First-principles data

Crystal & Space group & Case & Theory & Work function [eV] \\
\hline
Ti$_{7}$WN$_{8}$ (titanium tungsten nitride) & Fm$\bar{3}$m, no. 225 & (110)-oriented surface, Ti$_{4}$N$_{4}$-terminated, with Ti$_{3}$WN$_{4}$ beneath & DFT-r2SCAN & 3.12 \\
Sc$_{2}$Sb (scandium antimonide) & P4/nmm, no. 129 & (100)-oriented surface, Sc$_{2}$Sb-terminated, with Sc$_{2}$Sb beneath & DFT-r2SCAN & 3.53 \\
Yb$_{8}$Si$_{11}$ (ytterbium silicide) & Imm2, no. 44 & (001)-oriented surface, terminated by 2 Yb, with 2 Si beneath & DFT-r2SCAN & 2.24 \\
Y$_{3}$As$_{2}$Te & P$\bar{3}$m1, no. 164 & (10$\bar{1}$0)-oriented surface, terminated by Y (out of YAs), with As (out of YAs) and YTe beneath & r2SCAN+rVV10 & 2.96 \\